- Y2Pt3PdSi2 in P3m1, trigonal: PBEsol+DMFT largest lasting moment of a d shell in the paramagnet 0.012 μB, largest instantaneous moment of a d shell 0.753 μB, mass enhancement of the quasiparticles 1.002
- CoPtCu10 in C2/m, at 1.5 GPa: PBEsol+DMFT largest lasting moment of a d shell in the paramagnet 1.455 μB, largest instantaneous moment of a d shell 1.756 μB, mass enhancement of the quasiparticles 3.841
- Ti2Ta2N3 in I4/mmm, tetragonal: PBEsol+DMFT largest lasting moment of a d shell in the paramagnet 0.074 μB, largest instantaneous moment of a d shell 1.466 μB, mass enhancement of the quasiparticles 1.099
- Ru2Co2Ni in P2/m, monoclinic, (001) biaxial strain, ε = -2%: PBEsol+DMFT largest lasting moment of a d shell in the paramagnet 1.067 μB, largest instantaneous moment of a d shell 1.699 μB, mass enhancement of the quasiparticles 2.239
- Co7Al in Fm-3m, cubic, ε_[001] = +0.75%, uniaxial: PBEsol+DMFT largest lasting moment of a d shell in the paramagnet 0.736 μB, largest instantaneous moment of a d shell 1.648 μB, mass enhancement of the quasiparticles 2.089
- Au3Pd in Fmmm, orthorhombic: PBEsol+DMFT largest lasting moment of a d shell in the paramagnet 0.000 μB, largest instantaneous moment of a d shell 0.623 μB, mass enhancement of the quasiparticles 1.013
- Hf2TiTe6 in P-3m1, trigonal: PBEsol+DMFT largest lasting moment of a d shell in the paramagnet 0.044 μB, largest instantaneous moment of a d shell 1.451 μB, mass enhancement of the quasiparticles 1.049
- RuBiSe in P21/c: PBEsol+DMFT largest lasting moment of a d shell in the paramagnet 0.000 μB, largest instantaneous moment of a d shell 1.448 μB
- CaMn2P2 in P-3m1, trigonal: PBEsol+DMFT largest lasting moment of a d shell in the paramagnet 2.935 μB, largest instantaneous moment of a d shell 3.249 μB
- Mg3Co4Si4 in I-43m: PBEsol+DMFT largest lasting moment of a d shell in the paramagnet 0.048 μB, largest instantaneous moment of a d shell 1.311 μB, mass enhancement of the quasiparticles 1.172
- ZrV2S4Se2 in P-3m1: PBEsol+DMFT largest lasting moment of a d shell in the paramagnet 0.898 μB, largest instantaneous moment of a d shell 1.960 μB, mass enhancement of the quasiparticles 1.847
- ZrTiSe4 in P2/m, monoclinic: PBEsol+DMFT largest lasting moment of a d shell in the paramagnet 0.000 μB, largest instantaneous moment of a d shell 1.453 μB, mass enhancement of the quasiparticles 1.055
- CuAl2-type FeGe2: PBEsol+DMFT largest lasting moment of a d shell in the paramagnet 0.930 μB, largest instantaneous moment of a d shell 1.897 μB, mass enhancement of the quasiparticles 2.613
- PdPtSn4 in P4/mmm, tetragonal: PBEsol+DMFT largest lasting moment of a d shell in the paramagnet 0.015 μB, largest instantaneous moment of a d shell 0.712 μB, mass enhancement of the quasiparticles 1.004
- half-Heusler TiIrAs in F-43m, cubic, at p = 8 GPa: PBEsol+DMFT largest lasting moment of a d shell in the paramagnet 0.000 μB, largest instantaneous moment of a d shell 1.540 μB
- tetragonal PdO in P42/mmc: PBEsol+DMFT largest lasting moment of a d shell in the paramagnet 0.054 μB, largest instantaneous moment of a d shell 0.859 μB, mass enhancement of the quasiparticles 1.191